Crystal & System & Method & Remark & NQCC C_Q for ¹⁷O [MHz] & Asymmetry η$_{Q}$ of the quadrupole coupling tensor \\
\hline
amorphous InGaZnO$_{4}$ (a-InGaZnO$_{4}$) & O atom (bonded to 1 In, 1 Ga and 1 Zn; 1.78 Å from the defect) at interstitial H (charge -1; as a hydroxyl; nearest metals Zn at 2.4 Å, Ga at 2.7 Å, In at 2.8 Å, In at 2.9 Å and Zn at 3.3 Å) & r²SCAN & such values missed their lab check; a learned potential made the glass; metals trap two of the electrons, and in HSE06 such forms are almost never as stable as charge +1; includes a lasting rearrangement of the glass & -3.63 & 0.60 \\